Formula & Space group & System & Theory & Remark & Peak relaxation-time-normalized power factor at 300 K [×10¹⁰ W/(m K² s)] & Peak relaxation-time-normalized power factor at 600 K [×10¹⁰ W/(m K² s)] & Peak relaxation-time-normalized power factor at 900 K [×10¹⁰ W/(m K² s)] \\
\hline
palladium(II) selenite & P2$_{1}$/m & p-type conduction & r2SCAN with spin–orbit coupling & The undoped crystal's own electrons and holes change the coefficient by 10 μV/K or more up to 10¹⁸ per cm³ at 900 K, and the second set's often at heavier doping and lower temperature too. Those values hang on the gap, and on giving electrons and holes the same relaxation time. r2SCAN usually makes a gap too narrow. HSE06 gives these bands a gap of 2.80 eV & 8.9 & 24 & 34 \\